Simulation summary

FeY3C3 (Cmcm)
functional: r²SCAN
average Bader volume per Y atom: 15.0 Å³
average Bader volume per Fe atom: 15.2 Å³
average Bader volume per C atom: 17.0 Å³

FeMn2Zr3 (P4/mmm)
functional: r²SCAN
average Bader volume per Zr atom: 16.5 Å³
average Bader volume per Mn atom: 20.3 Å³
average Bader volume per Fe atom: 18.8 Å³

CuIrCoTa (F-43m)
functional: r²SCAN
average Bader volume per Ta atom: 12.4 Å³
average Bader volume per Co atom: 12.0 Å³
average Bader volume per Ir atom: 19.3 Å³
average Bader volume per Cu atom: 11.0 Å³

ReLiNa2K2O6 (C2/m)
functional: r²SCAN
average Bader volume per K atom: 17.3 Å³
average Bader volume per Na atom: 8.2 Å³
average Bader volume per Li atom: 4.0 Å³
average Bader volume per Re atom: 8.7 Å³
average Bader volume per O atom: 15.9 Å³

zinc aluminum sulfide (P-42m)
functional: r²SCAN
average Bader volume per Zn atom: 13.1 Å³
average Bader volume per Al atom: 5.3 Å³
average Bader volume per S atom: 30.1 Å³

LiNbO3-type FeScO3 (R3c)
functional: r2SCAN+U
average Bader volume per Fe atom: 7.8 Å³
average Bader volume per Sc atom: 8.4 Å³
average Bader volume per O atom: 12.7 Å³

In3ScS6 (P21/m)
functional: r²SCAN
average Bader volume per Sc atom: 10.8 Å³
average Bader volume per In atom: 15.3 Å³
average Bader volume per S atom: 25.5 Å³

Pt14NiCr (P4/mmm)
functional: r²SCAN
average Bader volume per Cr atom: 9.2 Å³
average Bader volume per Ni atom: 9.9 Å³
average Bader volume per Pt atom: 15.7 Å³

Pt6PdGe (Fmmm)
functional: r²SCAN
average Bader volume per Pd atom: 13.7 Å³
average Bader volume per Pt atom: 16.0 Å³
average Bader volume per Ge atom: 12.2 Å³

Bi4(P2Se6)3 (P-1)
functional: r2SCAN+rVV10
average Bader volume per Bi atom: 24.0 Å³
average Bader volume per P atom: 14.7 Å³
average Bader volume per Se atom: 30.9 Å³

AgTl2CsI4 (Cmcm)
functional: r2SCAN+rVV10
average Bader volume per Cs atom: 41.8 Å³
average Bader volume per Tl atom: 33.0 Å³
average Bader volume per Ag atom: 25.0 Å³
average Bader volume per I atom: 51.9 Å³

MgTl2LiCl5 (Cmc21)
functional: r2SCAN+rVV10
average Bader volume per Li atom: 3.6 Å³
average Bader volume per Tl atom: 29.7 Å³
average Bader volume per Mg atom: 5.7 Å³
average Bader volume per Cl atom: 31.6 Å³

ZnAu5Ag6 (Immm)
functional: r²SCAN
average Bader volume per Ag atom: 16.0 Å³
average Bader volume per Au atom: 19.3 Å³
average Bader volume per Zn atom: 12.8 Å³

PuPaO4 (I41/amd)
functional: r2SCAN+U
average Bader volume per Pa atom: 15.2 Å³
average Bader volume per Pu atom: 16.8 Å³
average Bader volume per O atom: 12.3 Å³

Cu4Zn5 (I4/mmm)
functional: r²SCAN
average Bader volume per Cu atom: 12.6 Å³
average Bader volume per Zn atom: 12.7 Å³

Zn3Cr2Ti4C3 (C2/c)
functional: r²SCAN
average Bader volume per Ti atom: 9.8 Å³
average Bader volume per Cr atom: 10.7 Å³
average Bader volume per Zn atom: 18.9 Å³
average Bader volume per C atom: 11.7 Å³

Al2MnSe3S (P1)
functional: r²SCAN
average Bader volume per Mn atom: 15.1 Å³
average Bader volume per Al atom: 6.0 Å³
average Bader volume per Se atom: 36.7 Å³
average Bader volume per S atom: 33.1 Å³

Os2ZnSr6O12 (C2/m)
functional: r²SCAN
average Bader volume per Sr atom: 16.6 Å³
average Bader volume per Zn atom: 8.1 Å³
average Bader volume per Os atom: 10.3 Å³
average Bader volume per O atom: 13.8 Å³

alpha-niobium(IV) oxide
functional: r²SCAN
average Bader volume per O atom: 12.5 Å³

Sn2Ga2Ca3 (Immm)
functional: r²SCAN
average Bader volume per Ca atom: 16.0 Å³
average Bader volume per Ga atom: 27.6 Å³
average Bader volume per Sn atom: 43.9 Å³

C13H11N (Pc)
functional: r2SCAN+rVV10
average Bader volume per C atom: 11.0 Å³
average Bader volume per H atom: 6.3 Å³
average Bader volume per N atom: 17.1 Å³

PbK2GeO4 (Pmn21)
functional: r²SCAN
average Bader volume per K atom: 20.0 Å³
average Bader volume per Pb atom: 27.6 Å³
average Bader volume per Ge atom: 8.7 Å³
average Bader volume per O atom: 18.0 Å³

GaRu2Ge (P4/mmm)
functional: r²SCAN
average Bader volume per Ru atom: 15.6 Å³
average Bader volume per Ga atom: 10.5 Å³
average Bader volume per Ge atom: 12.2 Å³

In2AgY2 (C2/m)
functional: r²SCAN
average Bader volume per Y atom: 18.4 Å³
average Bader volume per Ag atom: 26.6 Å³
average Bader volume per In atom: 32.2 Å³

Fe4SnSb12 (Im-3)
functional: r²SCAN
average Bader volume per Fe atom: 13.5 Å³
average Bader volume per Sn atom: 25.4 Å³
average Bader volume per Sb atom: 26.3 Å³

Na3RhPu3S8 (R-3m)
functional: r²SCAN
average Bader volume per Na atom: 9.4 Å³
average Bader volume per Rh atom: 14.8 Å³
average Bader volume per Pu atom: 20.0 Å³
average Bader volume per S atom: 30.8 Å³

elemental rubidium (I4/mmm)
functional: r²SCAN
average Bader volume per Rb atom: 94.8 Å³

In3MnO6 (R-3)
functional: r2SCAN+U
average Bader volume per Mn atom: 8.3 Å³
average Bader volume per In atom: 12.3 Å³
average Bader volume per O atom: 13.2 Å³

Cs2MgNp2S6 (C2/m)
functional: r2SCAN+rVV10
average Bader volume per Cs atom: 37.1 Å³
average Bader volume per Mg atom: 6.1 Å³
average Bader volume per Np atom: 19.1 Å³
average Bader volume per S atom: 32.8 Å³

SnCuCoTi (F-43m)
functional: r²SCAN
average Bader volume per Ti atom: 10.3 Å³
average Bader volume per Co atom: 15.0 Å³
average Bader volume per Cu atom: 13.4 Å³
average Bader volume per Sn atom: 18.4 Å³

Au4Ag5Cu2 (P2/m)
functional: r²SCAN
average Bader volume per Cu atom: 11.2 Å³
average Bader volume per Ag atom: 17.0 Å³
average Bader volume per Au atom: 19.2 Å³

Na7O2At3 (I4/mmm)
functional: r²SCAN
average Bader volume per Na atom: 9.7 Å³
average Bader volume per O atom: 23.1 Å³
average Bader volume per At atom: 58.1 Å³